Calculated properties

W3Mo (Cmmm), (010) surface, 8.9 Å film
functional: PET-OMat-S (machine-learned potential)
surface formation energy: 3.09 J/m²

wurtzite AgBr(11-20) surface, 13.1 Å film
functional: DFT-PBEsol
surface formation energy: 0.06 J/m²

Ga1 P1(11-20) surface (R-3m), 7.8 Å film
functional: PBE+D3(BJ)
surface formation energy: 1.04 J/m²
lab value: Ga1 P1 (F-43m): surface energy 1.5 J/m² (single crystal, (110) face, indentation bend fracture)

Al2 Ge1 O7 Si1(010) surface (Cm), 7.8 Å film
functional: DFT-PBEsol
surface formation energy: 1.68 J/m²

Mg1 O4 Zn3(11-20) surface (P3m1), 8.2 Å film
functional: r2SCAN+rVV10
surface formation energy: 1.43 J/m²

Al2 C1 Te1(11-20) surface (R3m), 3.6 Å film
functional: MACE-MPA-0+D3(BJ) (machine-learned potential)
surface formation energy: 0.69 J/m²

Ge1 S1 Se1 Sn1(11-20) surface (R3m), 6.0 Å film
functional: DFT-PBEsol
surface formation energy: 0.42 J/m²

Ge2 Ni1 Ti1(100) surface (Pmn2<sub>1</sub>), 5.8 Å film
functional: DFT-PBEsol
surface formation energy: 1.33 J/m²

Ge1 Te1 Zr1(100) surface (P4/nmm), 3.9 Å film
functional: DFT (LDA)
remark: doubtful: it includes the strain energy of another functional's geometry
surface formation energy: 1.01 J/m²

Cd1 Mg1 S4 Zn2(11-20) surface (P3m1), 9.9 Å film
functional: PET-MAD-S 1.6 (machine-learned potential)
surface formation energy: 0.48 J/m²

beta-Ga2O3 (C2/m), (100) surface, 17.9 Å film
functional: revPBE
remark: doubtful: it includes the strain energy of another functional's geometry
surface formation energy: 0.36 J/m²

Ga1 In1 O4 Zn1(11-20) surface (R3m), 6.7 Å film
functional: PBE+D3
remark: doubtful: it includes the strain energy of another functional's geometry
surface formation energy: 1.32 J/m²

Cs1 F2 K1(110) surface (P4/mmm), 8.6 Å film
functional: WC
remark: doubtful: it includes the strain energy of another functional's geometry
surface formation energy: 0.09 J/m²

Br1 In2 P1(100) surface (Pmn2<sub>1</sub>), 4.1 Å film
functional: PET-OMAD-S (machine-learned potential)
surface formation energy: 0.11 J/m²

Sr (Fm-3m), (001) surface, 15.0 Å film
functional: revPBE
remark: doubtful: it includes the strain energy of another functional's geometry
surface formation energy: 0.31 J/m²

TiVSi4 (Amm2), (010) surface, 7.0 Å film
functional: DFT-PBEsol
remark: doubtful: it includes the strain energy of another functional's geometry
surface formation energy: 2.01 J/m²

bcc Fe(110) surface (Im-3m), 10.0 Å film
functional: DFT-PBE
surface formation energy: 2.48 J/m²
lab value: Fe (Im-3m): mean surface energy 2.1 J/m² (generally measured just below the melting point)

CsLiTeO4 (I-4), (100) surface, 12.1 Å film
functional: PBE+D3(BJ)
remark: doubtful: it includes the strain energy of another functional's geometry
surface formation energy: 0.35 J/m²

Ba (Fm-3m), (111) surface, 7.1 Å film
functional: MS2
surface formation energy: 0.33 J/m²

Ti1 V2 W1(110) surface (Fm-3m), 6.5 Å film
functional: DFT-PBEsol
surface formation energy: 2.62 J/m²

1T-Li<sub>2</sub>MnO<sub>2</sub>(0001) surface, 20.9 Å film
functional: SevenNet-l3i5 (machine-learned potential)
surface formation energy: 0.48 J/m²

C2 Hf1 Nb1(10-10) surface (R-3m), 5.5 Å film
functional: PET-OMAD-S (machine-learned potential)
surface formation energy: 3.77 J/m²

Hf3 N2 Ti1(010) surface (Amm2), 15.0 Å film
functional: DFT-PBEsol
surface formation energy: 2.57 J/m²

B2 TiRu (Pm-3m), (110) surface, 6.5 Å film
functional: DFT-PBE
surface formation energy: 2.54 J/m²

Co1 Ni1 Ru2(110) surface (Pmmm), 4.2 Å film
functional: DFT-PBEsol
surface formation energy: 2.39 J/m²

Nb1 P2 Ta1(010) surface (Imm2), 5.0 Å film
functional: DFT-PBE
surface formation energy: 2.71 J/m²

marcasite-type RuSb<sub>2</sub>(100) surface, 9.0 Å film
functional: revPBE
remark: doubtful: it includes the strain energy of another functional's geometry
surface formation energy: 1.47 J/m²

Ga1 Li1 S2(10-10) surface (P-3m1), 15.3 Å film
functional: PW91
remark: doubtful: it includes the strain energy of another functional's geometry
surface formation energy: 0.36 J/m²

Nb1 P1(11-20) surface (P-6m2), 8.3 Å film
functional: DFT-PBEsol
remark: doubtful: it includes the strain energy of another functional's geometry
surface formation energy: 2.63 J/m²

Zn2SeTe (P3m1), (11-20) surface, 6.3 Å film
functional: DFT-PBE
surface formation energy: 0.21 J/m²

CoPtGeSi (Pmc21), (010) surface, 6.0 Å film
functional: DFT-PBEsol
surface formation energy: 2.04 J/m²

Ag1 Cu2 Sn1(100) surface (Pmn2<sub>1</sub>), 4.4 Å film
functional: PET-OMAD-S (machine-learned potential)
surface formation energy: 0.89 J/m²